{"formula": "(10-10)-oriented Au7In6Sb2 surface", "sg": "P-3m1", "case": "7.9 Å slab", "xc": "r²SCAN+SOC", "remark": "doubtful: it includes the strain energy of another functional's geometry", "surface energy σ [J/m2]": 0.5}